First-principles data

Crystal & Symmetry & Case & Method & E_surf [J m-2] \\
\hline
B2C2Mg(010) & Pnnm, #58 & terminated by half a plane of Mg over BC & r2SCAN & 1.51 \\
ordered W0.5Mo0.5(100) & Fd-3m, #227 & terminated by WMo over WMo & r2SCAN & 3.96 \\
YMg4Cu & Cmmm & (010) surface, ending in 2 Mg over 3 Mg & r2SCAN & 0.91 \\
P4Sr3(100) & Fdd2, #43 & terminated by P over P and 3 Sr & r2SCAN+rVV10 & 0.77 \\
Cs3AlTe3 & P21/c & (10-1) surface, ending in Te over Cs, Cs, Cs and Al & r2SCAN+rVV10 & 0.28 \\
monoclinic Pt3Si(11-1) & - & terminated by Pt over PtSi & r2SCAN & 1.59 \\
2H-tungsten(IV) telluride(0001) & - & terminated by Te over W & r2SCAN+rVV10 & 0.20 \\
AlMoO4(311) & Cmmm, #65 & terminated by O over O and AlMo & r2SCAN+U & 1.21 \\
Bi4MgNi2(023) & Cmcm, #63 & terminated by Bi over Bi, MgBi, Ni and NiBi & r2SCAN+rVV10 & 0.58 \\
GeSnSr2Te4(111) & P2/m, #10 & terminated by GeSnSr2Te4 over GeSnSr2Te4 & r2SCAN+rVV10 & 0.34 \\
Mo3VZr2(0001) & R-3m, #166 & terminated by half a plane of V over Zr & r2SCAN & 2.87 \\
Ba2CoO6U(111) & Fm-3m, #225 & terminated by half a plane of Co over BaO3 & r2SCAN+U & 0.90 \\